{"compound": "a-Ge₀.₂₄As₀.₃₆Te₀.₄", "method": "r²SCAN+rVV10", "remark": "a learned potential made the glass; this method failed its lab check; its conductivities tend to be low", "κAF at 600 K [W/mK]": 0.142}
{"compound": "amorphous W76Al24", "method": "DFT-r2SCAN", "remark": "a learned potential made the glass; some cells are partly ordered", "density d [g/cm³]": 15.2}
{"compound": "amorphous Si50Y26Sc24 oxide", "method": "a learned potential", "volumetric mass density [g/cm³]": 3.447, "number density of atoms [atoms/nm³]": 75.169, "average coordination number of the cations": 5.122}
{"compound": "amorphous As17Ge10Se73", "method": "r²SCAN+rVV10", "remark": "a learned potential made the glass", "density d [g/cm³]": 4.26}
{"compound": "a-Si–C (36 at.% Si and 64 at.% C, density 2.043 g/cm³)", "method": "r²SCAN+rVV10", "remark": "a learned potential made the glass", "constant-volume specific heat (harmonic approximation, 100 K) [J/g·K]": 0.216, "constant-volume specific heat (harmonic approximation, 150 K) [J/g·K]": 0.388, "constant-volume specific heat (harmonic approximation, 200 K) [J/g·K]": 0.544, "constant-volume specific heat (harmonic approximation, 250 K) [J/g·K]": 0.676, "constant-volume specific heat (harmonic approximation, 300 K) [J/g·K]": 0.785, "constant-volume specific heat (harmonic approximation, 400 K) [J/g·K]": 0.949}
{"compound": "amorphous Si73Ca27 oxynitride with 59% N", "method": "r²SCAN+rVV10", "remark": "a learned potential made the glass", "volumetric mass density [g/cm³]": 2.887, "E-modulus [GPa]": 135.963, "average coordination number of the cations": 4.527, "average bond distance [Å]": 1.974, "ΔEf [eV atom⁻¹]": -1.964}
{"compound": "a-HfMgAlOxNy (Hf:Mg:Al = 50:26:24, O:N = 50:50)", "method": "r²SCAN+rVV10", "remark": "a learned potential made the glass", "ε∞": 4.98, "static dielectric constant ε0": 19.4}
{"compound": "amorphous Hf46Al29Sc13Si12 oxide", "method": "DFT-r2SCAN", "remark": "a learned potential made the glass", "static dielectric constant ε0": 13.098}
{"compound": "a-B₀.₅₄N₀.₄₆ (density 2.151 g/cm³)", "method": "r²SCAN+rVV10", "remark": "a learned potential made the glass", "E-modulus [GPa]": 185.764, "mean coordination": 3.120, "average bond distance [Å]": 1.488, "ΔEf [eV atom⁻¹]": -0.832, "P [GPa]": -1.450}
{"compound": "amorphous Al49Si28Hf23 oxynitride with 43% N", "method": "r²SCAN+rVV10", "remark": "a learned potential made the glass; this method failed its lab check; its conductivities tend to be low", "κAF at 100 K [W/mK]": 0.376, "κAF at 150 K [W/mK]": 0.584, "κAF at 200 K [W/mK]": 0.748, "κAF at 250 K [W/mK]": 0.871, "κAF at 400 K [W/mK]": 1.09, "κAF at 500 K [W/mK]": 1.16}
{"compound": "a-Ni₀.₄₈B₀.₂₉P₀.₂₃", "method": "DFT-r2SCAN", "remark": "a learned potential made the glass", "volumetric mass density [g/cm³]": 6.063, "ΔEf [eV atom⁻¹]": -0.153}
{"compound": "a-Si₀.₇₉Al₀.₁₁Zn₀.₁O₁.₈₄₅", "method": "r²SCAN+rVV10", "remark": "a learned potential made the glass; the cells have voids", "ε∞": 2.29, "static dielectric constant ε0": 4.63}